First-principles data

[optB86b-vdW] ZrTaSi [P4/nmm]: E_form = -0.7 eV/atom
[RPA@r2SCAN] hexagonal SnSTe [P63mc, no. 186] (remark: doubtful: it includes the strain energy of another functional's geometry): E_form = -0.2 eV/atom
[GGA-PBEsol] orthorhombic La2PdZn intermetallic [Amm2, no. 38]: E_form = -0.5 eV/atom
[PET-OMat-S (machine-learned potential)] monoclinic Fe6Co4NiPt intermetallic [C2/m, no. 12]: E_form = 0.0 eV/atom
[DFT-LDA] MgCd2Zn2Te5 [Imm2]: E_form = -0.5 eV/atom
[r2SCAN+D3(BJ)] Hf2SnS4Te2 [Cm]: E_form = -1.1 eV/atom
[PBEsol+SOC] La4Se3S [Pm-3m] (remark: doubtful: it includes the strain energy of another functional's geometry): E_form = -2.1 eV/atom
[vdW-DF] SbInS3 [R3c]: E_form = -0.6 eV/atom
[DFT-LDA] Au3TaTe4 [P-43m] (remark: doubtful: it includes the strain energy of another functional's geometry): E_form = -0.1 eV/atom
[WC] tetragonal silver gallium tin selenide (AgGaSnSe4) [I-4, no. 82]: E_form = -0.4 eV/atom
[vdW-DF-cx] tetragonal Au4BC [P4/mmm, no. 123]: E_form = 1.1 eV/atom
[GGA-PBEsol] trigonal WTaSi2C4 [P3m1, no. 156]: E_form = 0.1 eV/atom
[optB86b-vdW] tetragonal zirconium arsenide (Zr2As) [P4/nmm, no. 129]: E_form = -0.9 eV/atom
[HSE06 hybrid DFT] rhombohedral lead scandium niobium oxide (Pb2ScNbO6) [R-3, no. 148]: E_form = -2.3 eV/atom
[HSE06 hybrid DFT] tetragonal zirconium silver antimonide (ZrAg5Sb) [P4/mmm, no. 123]: E_form = 0.2 eV/atom
[HSE06 hybrid DFT] LiRh6Si4 [P-6m2]: E_form = -1.0 eV/atom
[DFT-LDA] rhombohedral Zn3Hg2S4Se [R3m, no. 160]: E_form = -0.6 eV/atom
[r2SCAN+rVV10] tetragonal zinc tungsten oxide (ZnWO4) [I41/a, no. 88] (remark: doubtful: it relaxed to a cell whose proportions differ from the given one's by over 8%): E_form = -2.1 eV/atom; vs measured: ZnWO4 (P2/c): formation enthalpy = -1235 kJ/mol (298 K)
[LAK] orthorhombic HgCu2GeS2Te2 [Fmm2, no. 42] (remark: doubtful: it includes the strain energy of another functional's geometry): E_form = -0.2 eV/atom
[GGA-PBEsol] monoclinic magnesium tin oxide (Mg2Sn3O8) [C2/m, no. 12]: E_form = -2.0 eV/atom
[mBEEF] rhombohedral Ca4N2ClI [R-3m, no. 166]: E_form = -1.5 eV/atom
[PET-OMat-S (machine-learned potential)] monoclinic Cd4SeS2Te [Cm, no. 8]: E_form = -0.6 eV/atom
[GGA-PBEsol] tetragonal Rh4Co intermetallic [I4/m, no. 87]: E_form = 0.0 eV/atom
[MACE-MPA-0 (machine-learned potential)] rhombohedral barium tin lead oxide (Ba2SnPbO6) [R3, no. 146]: E_form = -2.0 eV/atom